DFT results

r²SCAN+rVV10 predicts that the CaMgS2 (01-11) surface (space group P3m1) has a surface energy of 0.61 J/m2.
DFT (LDA) predicts that the La5Sn3Se (11-22) surface (space group P6_3/mcm) has a surface energy of 0.93 J/m2.
DFT (r2SCAN) predicts that the MgFe2Ir4Be (001) surface (space group I4_1/amd) has a surface energy of 2.62 J/m2.
DFT (r2SCAN) predicts that the Ta3Co2Si (331) surface (space group Fd-3m) has a surface energy of 2.91 J/m2.
DFT (r2SCAN) gives the Ta2VB4 (110) surface (space group Immm) a surface energy of 3.02 J/m2.
DFT (r2SCAN) predicts that the CaRh3Ge2 (010) surface (space group Imma) has a surface energy of 1.65 J/m2.
DFT (r2SCAN) gives the CsYbGaSe3 (131) surface (space group Cmcm) a surface energy of 0.37 J/m2.
r²SCAN+rVV10 predicts that the Sn9Te10 (001) surface (space group P4/mmm) has a surface energy of 0.26 J/m2.
DFT (r2SCAN) gives the γ-tellurium(IV) oxide (310) surface a surface energy of 0.41 J/m2.
DFT (r2SCAN) predicts that the Zr3Ti2Si3 (001) surface (space group Fmm2) has a surface energy of 1.79 J/m2.
DFT (r2SCAN) predicts that the NiPd3Be4 (103) surface (space group P4/mmm) (spin-restricted) has a surface energy of 2.03 J/m2.
DFT (r2SCAN) predicts that the (10-2) surface of ScIn7Ge7O24(CO4) (space group P1) (remark: may be polar) has a surface energy of 1.07 J/m2.
DFT (r2SCAN) predicts that the 2H delafossite AuAlO2 (20-21) surface (remark: may be polar) has a surface energy of 1.22 J/m2.
r²SCAN+rVV10 predicts that the (103) surface of Cd2GeSiAs4 (space group I-4) (remark: may be polar) has a surface energy of 0.83 J/m2.
r²SCAN+rVV10 predicts that the Al2SbAs (100) surface (space group Pmn2_1) has a surface energy of 0.71 J/m2.
DFT (r2SCAN) gives the Hf4Ga3 (310) surface (space group I-43d) a surface energy of 1.85 J/m2.
DFT (r2SCAN) predicts that the SrCu2Si (102) surface (space group Pmmn) has a surface energy of 1.01 J/m2.
r²SCAN+rVV10 gives the CaGeOSe2 (102) surface (space group P2_12_12_1) a surface energy of 0.56 J/m2.
r²SCAN+D4 gives the Nb2S (021) surface (space group Cmcm) a surface energy of 1.90 J/m2.
DFT (r2SCAN) predicts that the ScTi2VO6 (11-23) surface (space group R3) has a surface energy of 1.53 J/m2.
DFT (r2SCAN) gives the (110) surface of NaTi2N3 (space group Cmc21) a surface energy of 1.38 J/m2.
DFT (r2SCAN) predicts that the Ba3SrZr4O11Te (001) surface (space group P4/nmm) has a surface energy of 0.59 J/m2.
DFT (r2SCAN) predicts that the LiAuO2 (10-1) surface (space group C2/m) has a surface energy of 0.35 J/m2.
r²SCAN+U predicts that the MgNi7Si4O16 (10-14) surface (space group R-3m) has a surface energy of 1.60 J/m2.